## Nb6AlBi in Pm-3, on the lattice of Nb6InBi
DFT-r2SCAN results
remark: without LO-TO splitting
highest Γ-point phonon frequency: 252 cm⁻¹

## cubic Li3Tl in Fm-3m, under 4.5 GPa
DFT-PBEsol results
remark: without LO-TO splitting
highest Γ-point phonon frequency: 403 cm⁻¹

## tetragonal Zr5Co in P4/mmm, in the Ti5Co lattice
DFT-r2SCAN results
remark: without LO-TO splitting
highest Γ-point phonon frequency: 294 cm⁻¹

## monoclinic ordered Sr0.5Ca0.5S2 in P2/c
DFT-r2SCAN results
remark: without LO-TO splitting
highest Γ-point phonon frequency: 465 cm⁻¹

## tetragonal Au4Al3 in I4/mmm, applied [110]–[001] shear of +1.8%
DFT-PBEsol results
remark: without LO-TO splitting
highest Γ-point phonon frequency: 350 cm⁻¹

## tetragonal ordered CsZn0.5Mg0.5IBr2 in I4/mmm
MACE-MPA-0+D3(BJ) (machine-learned potential) results
remark: without LO-TO splitting
highest Γ-point phonon frequency: 208 cm⁻¹

## orthorhombic Si4C3Ge in Pmm2
DFT-HSE06 results
remark: without LO-TO splitting
highest Γ-point phonon frequency: 800 cm⁻¹

## TiP2O6F2 in P-3m1, +1.5% biaxial strain in the (0001) plane
SevenNet-l3i5+D3(BJ) (machine-learned potential) results
remark: without LO-TO splitting
highest Γ-point phonon frequency: 1102 cm⁻¹

## rhombohedral ditungsten carbide in R-3m
GAM results
remark: without LO-TO splitting
highest Γ-point phonon frequency: 708 cm⁻¹

## orthorhombic CdGePSb in I2_12_12_1
DFT-PBEsol results
remark: without LO-TO splitting
highest Γ-point phonon frequency: 326 cm⁻¹

## Nb3Mo3PtAl in R3
DFT-PBEsol results
remark: without LO-TO splitting
highest Γ-point phonon frequency: 321 cm⁻¹

## rhombohedral ordered Ga0.6Al0.4P0.2As0.8 in R3m
PET-MAD-S 1.6 (machine-learned potential) results
remark: without LO-TO splitting
highest Γ-point phonon frequency: 383 cm⁻¹